Calculated properties

Compound; Symmetry; Theory; ΔH_f [eV atom⁻¹]
Sr3TiO5; I4/mcm; r2SCAN+rVV10; -3.26
Li2W2O7 (lithium ditungstate); P-1; HSE06 hybrid DFT; -2.22
Tl3Te2; P-3m1; r2SCAN meta-GGA; -0.28
LiBa4Bi3O11; Amm2; r2SCAN meta-GGA; -2.01